Task: estimate the PBEsol result for the (10-10) face of In3SbTe2 (P-3m1, trigonal) (11.2 Å thick film).
Answer: calculated band gap 0.0 eV

Task: estimate the vdW-DF2 result for the (001) surface of VCr2Pt8 (Immm) (17.3 Å film).
Answer: calculated band gap 0.0 eV

Q: What does N12-SX give for the (100) face of Al4GaP4As (Imm2, orthorhombic) (7.8 Å thick film)?
A: The calculated band gap is 2.0 eV.

Q: What does HSE06 give for the (11-20) face of Th2N2Se (P-3m1, trigonal) (4.0 Å thick film)?
A: The calculated band gap is 2.3 eV.

Task: estimate the HSE06 result for the (11-20) surface of Mg2InN (R-3m) (6.4 Å film).
Answer: calculated band gap 0.0 eV

Q: What does DSH give for Al2Ag2STe3 (C2, monoclinic)?
A: The calculated band gap is 2.3 eV.

Q: What does HSEsol give for the (010) surface of SrSbO2Cl (P21/m) (4.2 Å film)?
A: The calculated band gap is 3.9 eV.

Task: estimate the LDA result for the (101) face of Cu2Pt3W (P4/mmm, tetragonal) (5.4 Å thick film).
Answer: calculated band gap 0.0 eV

Q: What does PBEsol give for the (010) face of ThK4O4 (C2/m, monoclinic) (3.7 Å thick film)?
A: The calculated band gap is 1.2 eV.

Task: estimate the HSE06 result for the (010) surface of Mg2Zn2S3Te (Cm) (10.0 Å film).
Answer: calculated band gap 3.3 eV

Task: estimate the HISS result for the (11-20) face of AuMn2N (R-3m, rhombohedral) (4.3 Å thick film).
Answer: calculated band gap 0.0 eV

Q: What does EV93 give for Cd3SSeTe (Cc, monoclinic)?
A: The calculated band gap is 1.3 eV.

Q: What does PBEsol give for a (010) thin film of InCaBr3 (around 14 Å in thickness)?
A: The calculated band gap is 2.7 eV.

Q: What does r²SCAN+rVV10 give for InCr5V6 (Immm, orthorhombic)?
A: The calculated band gap is 0.0 eV.

Task: estimate the rVV10 result for an isolated sheet of Ta2NiS6 (C2/m, monoclinic) (1 layer thick).
Answer: calculated band gap 0.0 eV

Task: estimate the LDA result for the (10-10) surface of YNi2Ga (P63/mmc) (10.6 Å film).
Answer: calculated band gap 0.0 eV

Task: estimate the r2SCAN result for the (11-20) face of O3-type TiNaS2 (10.4 Å thick film).
Answer: calculated band gap 0.0 eV

Task: estimate the LDA result for the (100) surface of TiPdAu2 (Pmmn) (9.4 Å film).
Answer: calculated band gap 0.0 eV

Q: What does HISS give for ordered InSe0.5S0.5 (Imm2, orthorhombic)?
A: The calculated band gap is 1.8 eV.

Q: What does LDA give for the (11-20) face of Co2ZrP2 (P-3m1, trigonal) (7.3 Å thick film)?
A: The calculated band gap is 0.0 eV.

Q: What does PBEsol give for the (110) face of GaCoMnNb (F-43m, cubic) (4.2 Å thick film)?
A: The calculated band gap is 0.0 eV.

Task: estimate the N12 result for the (010) face of ordered CdS0.2Te0.8 (Cm, monoclinic) (4.5 Å thick film).
Answer: calculated band gap 2.1 eV

Q: What does HSE06 give for Sn2IrLa6 (P-62m, hexagonal)?
A: The calculated band gap is 0.0 eV.

Task: estimate the HSEsol+SOC result for a (10-11) thin film of ZrGe2O6 (roughly 12 angstroms thick, using the ordered phase's crystallographic axes).
Answer: calculated band gap 4.9 eV